crystal  system  functional  remark  isotropic component of the ¹⁷⁷Hf hyperfine tensor [MHz]  ¹⁷⁷Hf anisotropic hyperfine parameter b (A∥ = a + 2b) [MHz]
ferroelectric orthorhombic HfO$_{2}$  complex formed by a La atom occupying a Hf lattice site and a Si atom occupying a Hf lattice site, charge 0, spin 1/2, about C1 symmetry, nucleus: Hf with 7 O at 2.05 to 2.23 Å, 2.23 Å from the atom with the most spin  HSE06 hybrid DFT  a lower, rearranged state exists; the electron may be partly the host's own; the isotropic part lacks core polarization  -17.6  -0.61